First-principles data

We ran HSE06 on a learned potential's paths on Sᵢ diffusion in ScBiS₃ in R3c, No. 161 (path: the easiest) and found that its diffusion barrier is 0.48 eV.

We ran CCSD(T) embedded in RPA+ on Auᵢ diffusion in α-quartz silica (1+ charge state) (remark: this method missed its lab check) and found that its Em along [0 0 1] is 0.32 eV.

When migration of the Sn_Rh–V_Rh pair in fcc rhodium in Fm3̄m, No. 225 is calculated with r²SCAN, the barrier to long-range migration in three dimensions is 2.04 eV, the highest saddle-point energy for solute jumps is 0.89 eV, the activation energy for diffusion is 3.55 eV, the E_form(vacancy) is 1.81 eV and the binding energy of the solute-vacancy pair (positive when bound) is 0.30 eV.

When Pt migration by the interstitial mechanism in BeO in P63mc (wurtzite, charge +2) is calculated with r²SCAN, the barrier to long-range migration in three dimensions is 1.17 eV.

We ran r²SCAN on migration of the Bi_Si–V_Si pair in 4H-silicon carbide (2- charge state, unpaired electrons: 1) (remark: this method missed its lab check) and found that its (0 0 1) in-plane migration barrier is 3.15 eV.

When Naᵢ diffusion in diamond-cubic germanium (1+ charge state) is calculated with RPA+ on r2SCAN's orbitals, the E_mig for diffusion in three dimensions is 0.96 eV.

When Brᵢ diffusion in rhombohedral lithium tantalate in R3c, No. 161 (1+ charge state) is calculated with HSE06, the Em along [1 2 1̄] is 1.24 eV.

When Brᵢ diffusion in zinc blende cadmium telluride in F4̄3m, No. 216 (1+ charge state) is calculated with r²SCAN, the barrier to long-range migration in three dimensions is 0.56 eV.

We ran HSE06 on Brᵢ diffusion in zinc blende ZnTe (1+ charge state) (remark: The final single points moved r2SCAN's barrier by -0.15 eV, so it depends on the k-points, or on which electronic state a run finds; this method missed its lab check) and found that its E_mig for diffusion in three dimensions is 0.55 eV.

When Ag migration by the interstitial mechanism in chalcopyrite AgAlSe2 in I-42d (charge: 1, path: the easiest) is calculated with r2SCAN on a learned potential's paths, the diffusion barrier is 0.04 eV.

When Bᵢ diffusion in garnet YAG (3+ charge state) is calculated with RPA+ on HSE06's orbitals (remark: this method missed its lab check), the E_mig for diffusion in three dimensions is 1.30 eV.

We ran r²SCAN on Inᵢ diffusion in zinc blende aluminum arsenide (3+ charge state) and found that its E_mig for diffusion in three dimensions is 1.55 eV.